Crystal	Space group	Method	Formation energy from the elements [eV per atom]	experimental value
MgFeTi4O10	No. 38	r²SCAN+U	-3.06	-
LuB2C	No. 55	DFT-r2SCAN	-0.62	-
U2IrC2	No. 139	DFT-r2SCAN	-0.46	-
NaOH	No. 11	r²SCAN+rVV10	-1.46	NaOH (α, Cmcm): formation enthalpy -426.6 kJ/mol (298 K)
YbCr4Al8	No. 139	DFT-r2SCAN	-0.28	-
CrMoO4	No. 65	r²SCAN+U	-2.16	-
MnSn2NbO8	No. 65	r²SCAN+U	-2.24	-
LiCo5S8	No. 216	DFT-r2SCAN	-0.60	-